Relaxed structures from a DFT study of Cu on La's site in La2O3 (P-3m1)

They can include metastable forms, forms that only their symmetry keeps from distorting, and reference structures, such as a clean host or a free molecule. Many lattices were held, and may come from another functional. Learned potentials proposed many of the starting structures, and made any amorphous part.

A supercell with the defect (1 Cu, 47 La and 72 O atoms, charge -1, net moment 1 μB), relaxed in HSE06:
120
Lattice="0 13.6321 0 11.8057 -6.816 0 0 -6.816 -12.254" pbc="T T T"
O 9.811 -3.381 -12.252
O 7.918 -6.855 -12.239
O 5.94 -3.387 -12.177
O 7.865 -0.025 -12.25
O 3.963 0.053 -12.23
O 5.939 3.382 -12.231
O 4.197 -7.027 -12.119
O 1.954 -3.099 -12.111
La 0.079 -4.509 -10.849
La 3.95 -4.531 -10.8
La 9.815 -1.152 -10.751
La 2.055 5.704 -10.829
La 5.909 -7.963 -10.722
La 9.833 -7.942 -10.731
La 7.86 -4.534 -10.728
La 1.967 -1.133 -10.731
La 5.902 -1.136 -10.716
La 0.011 2.289 -10.747
La 3.959 2.262 -10.726
La 7.891 2.269 -10.739
O 1.998 -5.679 -10.151
O 9.904 1.128 -10.167
O 0.03 4.598 -10.161
O 11.775 -9.087 -10.072
O 5.915 -5.658 -10.063
O 9.843 -5.663 -10.082
O 3.965 -2.272 -10.054
O 1.969 1.187 -10.073
O 7.913 -9.12 -10.048
O 7.88 -2.259 -10.049
O 5.928 1.136 -10.049
O 3.937 4.509 -10.037
O 0.034 -4.55 -8.358
O 5.909 -7.953 -8.255
O 9.842 -7.932 -8.273
O 3.933 -4.544 -8.333
O 7.87 -4.533 -8.276
O 11.797 -4.51 -8.329
O 1.96 -1.136 -8.281
O 9.852 -1.135 -8.326
O 7.91 2.243 -8.305
O 3.955 2.257 -8.272
O 1.991 5.682 -8.321
O 5.899 -1.129 -8.241
La 11.801 -9.107 -7.665
La 5.892 -5.673 -7.65
La 3.921 -2.284 -7.651
La 9.889 1.141 -7.69
La 0.026 4.563 -7.689
La 1.983 7.95 -7.686
La 9.848 -5.663 -7.647
La 7.886 -2.259 -7.626
La 1.965 1.151 -7.639
La 5.924 1.158 -7.617
La 3.944 4.526 -7.63
La 7.881 4.524 -7.634
O 5.975 3.394 -6.163
O 9.878 3.385 -6.155
O 0.004 6.818 -6.154
O 7.886 -6.81 -6.09
O 1.961 -3.433 -6.144
O 5.875 -3.43 -6.107
O 9.843 -3.395 -6.136
O 3.831 0.008 -6.064
O 7.901 -0.018 -6.121
O 0 0.053 -6.12
O 1.912 3.356 -6.128
O 3.914 6.837 -6.131
La 9.824 -7.942 -4.612
La 7.852 -4.566 -4.613
La 3.925 -4.544 -4.61
La 11.798 -4.541 -4.613
La 5.896 -1.167 -4.619
La 1.959 -1.12 -4.616
La 9.841 -1.145 -4.615
La 7.857 2.243 -4.607
La 11.799 2.275 -4.617
La 1.962 5.694 -4.622
La 5.893 5.66 -4.612
La 3.867 2.212 -4.47
O 3.905 -2.264 -3.954
O 7.879 -2.289 -3.976
O 5.894 1.096 -3.99
O 9.841 1.127 -3.955
O 3.909 4.534 -4.008
O 7.866 4.522 -3.97
O 11.795 4.547 -3.959
O 5.886 7.932 -3.96
O 1.957 7.962 -3.956
O 9.832 -5.675 -3.942
O 0.007 4.534 -3.949
O 1.862 1.09 -3.83
O 7.845 -4.554 -2.182
O 5.919 -1.172 -2.217
O 9.857 -1.149 -2.18
O 7.856 2.243 -2.166
O 11.797 2.268 -2.169
O 4.096 2.35 -2.157
O 1.968 5.707 -2.207
O 5.882 5.664 -2.181
O 9.803 5.668 -2.187
O 3.935 9.106 -2.174
O 1.934 -1.08 -2.127
O 0.024 2.231 -2.111
Cu 1.144 0.672 -1.959
La 9.812 -5.691 -1.515
La 7.884 -2.286 -1.52
La 3.918 -2.218 -1.519
La 5.864 1.093 -1.514
La 9.835 1.11 -1.516
La 0.045 4.516 -1.52
La 3.896 4.51 -1.52
La 7.842 4.519 -1.525
La 11.779 4.543 -1.522
La 5.877 7.944 -1.515
La 1.967 7.966 -1.516
O 0.051 0.036 -0.255
O 9.831 -3.402 -0.034
O 0.003 6.848 -0.002
O 1.989 10.244 -0.027
